DFT results

r2SCAN+rVV10 predicts that a 3-atom copper nucleus on the clean IrO₂(110) surface (energetically best mounded or standing shape) (remark: may include a change of the surface itself; the thin slab distorts) has a min. d(Cu–Cu), intracluster of 2.27 Å, a minimum distance to surface O atoms of 1.88 Å, a net atomic charge summed over the cluster, Bader method of 1.03 e, a Hirshfeld net spin population N↑ − N↓ of the cluster of 0.0 μB and a cluster adhesion energy referenced to the unrelaxed gas-phase cluster in its supported shape (positive means bound) of 6.44 eV.